## the aqueous cleavage of the Si-O bond of Si(OH)3-OSO2OH (a cluster model of SiO2 in sulfuric acid) by H2PO4⁻, 3 further explicit waters, etchant at 1 mol/L, associative path
r2SCAN-D4/SMD//B3LYP-D4 results
remark: this method missed its lab check; the change with temperature is unreliable
log10 of the pseudo-first-order Eyring rate constant per bond in s⁻¹ at 80 °C and 1 mol/L etchant: 8.4
log10 of the pseudo-first-order Eyring rate constant per bond in s⁻¹ at 160 °C and 1 mol/L etchant: 9.2

## reaction MoCp(CO)2(NO)* → MoCp(CO)2* + NO* on Mo(321) precovered with 10.8 NH per nm², supercell area of 1.67 nm²
r2SCAN+rVV10//rev-vdW-DF2 results
remark: the same calculation in rev-vdW-DF2 missed its lab check on clean surfaces' barriers; the barrier may be far too high, as the path may not begin at the reactant's lowest pose; only an estimate, as no saddle converged
transition-state energy referenced to the vapour-phase reactant: -1.58 eV

## gas-phase ion-pair formation e⁻ + SnMe(NMe2) → SnMe⁻ + NMe2⁺ (rearranged) + e⁻
PBE0-D3(BJ)//ωB97X-D3(BJ) results
remark: not checked against measurements
reaction threshold energy from thermochemistry at 0 K: 7.56 eV

## H at a subsurface interstitial position under TiN(100), H in its lowest-energy position at depths up to 2.15 Å, 1.4 atoms nm⁻²
BEEF-vdW on rescaled rev-vdW-DF2 geometries results
remark: the same calculation in rev-vdW-DF2 missed its lab check on pure metals; reference state: run without spin, though it may be magnetic
energy relative to the H adatom: 1.70 eV

## amorphous 3:2:1 indium-gallium-zinc oxide, In atom (with a share of the trapped electrons; neighbours O at 2.15, 2.25, 2.27, 2.42 and 2.46 Å; nearest metal Ga at 2.98 Å; 1.86 Å from the defect) at an O vacancy (charge 0; the missing O was bonded to 2 In and 1 Ga; nearest metals In at 1.7 Å, In at 1.9 Å, Ga at 2.6 Å, Ga at 3.1 Å and Ga at 3.4 Å)
HSE06 on r2SCAN geometries results
remark: such values missed their lab check, which had only other elements; a learned potential made the glass
¹¹⁵In quadrupole coupling C_Q (eQV_zz/h): 136 MHz
quadrupolar asymmetry: 0.82

## OH-terminated α-cristobalite SiO2(101) with 4.9 single Si-OH groups per nm², band of the O-H stretch of weakly hydrogen-bonded OH bonded to Si (one mode per cell) at the reacting site after the step O-SiMe3* + Sn(NMe2)4 → O-Sn(NMe2)3* + SiMe3(NMe2) (earlier: SiMe3(NMe2) binds at O-H and loses NMe2 as HNMe2), 1.6 nm² surface cell
DFT-PBEsol results
remark: such values missed their lab check in r2SCAN+rVV10; the product may have lower forms
harm. freq.: 3498 cm⁻¹

## beta-gallium(III) oxide, Re_{Ga} defect, Ga site, CN = 6 (O), d_avg = 2.00 Å, M = 0 μB (q = +4), 1 μB (q = +3), metastable at q = +4
HISS results
remark: the carrier changes its orbital on the way; such barriers missed their lab check, and real ones can be far lower
Marcus barrier for electron capture in charge state +4: 2.32 eV

## isolated Zn adatom on Au(111) at an A step (square microfacet)
transition-state theory on PBEsol with r2SCAN+rVV10's prefactor results
remark: the same calculation in r2SCAN+rVV10 missed its lab check on barriers
rate constant k(25 °C) per path for terrace hops: 1.9e+10 s⁻¹
rate constant k(100 °C) per path for terrace hops: 4.7e+10 s⁻¹

## single adsorbed manganese atom on (111)-oriented rhodium strained 3% in biaxial tension
transition-state theory on PBEsol results
remark: not checked against measurements; only a scale, as the barrier is under 3 kT
single-path hopping rate in the most favorable direction at 400 °C: 1.4e+11 s⁻¹

## the aqueous cleavage of the B-N bond of B(NH2)2-NHB(NH2)2 (a cluster model of boron nitride) by water, 3 further explicit waters, in pure water, associative path
ωB97M-V/SMD//B3LYP-D4 results
remark: this method missed its lab check
ΔG‡ at 25 °C (maximum rise in G from the reactants or any prior minimum): 96.9 kJ/mol
log₁₀(k_TST/s⁻¹) per bond (pure H₂O, 25 °C): -4.2

## an adatom of Al on the S face on free-standing monolayer WSSe (Janus 2H)
dielectric-dependent range-separated hybrid r2SCAN results
remark: a shallow level, mostly set by the cell's size; depends on the cell's size; such values missed their lab check
transition level ε(+/0) measured from the VBM: 1.97 eV
transition level ε(+/0) measured down from the CBM: 0.79 eV
absolute (+1/0) transition level (vacuum level = 0): -4.14 eV

## β-Si3N4(0001) with 6.0 F and 6.0 NH per nm², recoil ejection of SiF from the surface, kick 50° from the outward normal at a random open azimuth to the group SiF as a whole, which has 3 Si-N bonds to the surface and whose Si lies 1.28 Å below the highest atom, 1.50 nm² cell at 0 K, one trajectory after a recoil of 27.73 eV
r2SCAN molecular dynamics results
sum of the sphere-projected local magnetic moments on the SiF at 89.52 fs: 0.29 μB

## gaseous OsO, name: osmium monoxide
binary-encounter-Bethe (BEB) theory on G0W0 levels//ωB97X-D3(BJ) results
remark: not checked against measurements; a ground state's spin is unsure; spin-contaminated; lacks the spin-orbit correction
total electron-impact ionization cross section at 70 eV: 8.25 Å²
total electron-impact ionization cross section at 100 eV: 8.00 Å²
total electron-impact ionization cross section at 200 eV: 6.43 Å²
total electron-impact ionization cross section at 500 eV: 3.85 Å²
total electron-impact ionization cross section at 1000 eV: 2.35 Å²

## the product complex of the gas-phase ligand exchange W((CH3)3CN)2(N(CH3)2)2 + AlH3 → WH((CH3)3CN)2(N(CH3)2) + AlH2(N(CH3)2), singlet
ωB97X-D3(BJ) results
Al–N separation for the bond created by the reaction: 1.92 Å
Al–N Mayer BO (bond made in the reaction): 0.68

## Si vacancy near the Si4O5N2/Si(001) interface, 2.1 Å into Si from interface 1, 4-fold Si-coordinated site
DFT-r2SCAN results
remark: one site in one model; a nearby site is lower; a lower state of another sort isn't counted; a broken-symmetry spin state; the same calculation in HSE06 missed its lab check
effective correlation energy U (negative for negative-U behavior), charge state +1: 0.18 eV
effective correlation energy U (negative for negative-U behavior), charge state 0: 0.62 eV
effective correlation energy U (negative for negative-U behavior), charge state -1: 0.56 eV

## monoclinic hafnia (space group P21/c), Cu_{i}-Ba_{Hf}, q = +1, S = 1, approximate C1 symmetry
PBEsol on HSE06 geometries results
sum of Ba atomic spin populations: 0.03 electrons
sum of Cu atomic spin populations: 0.50 electrons
sum of Hf atomic spin populations: -0.01 electrons
sum of O atomic spin populations: 1.48 electrons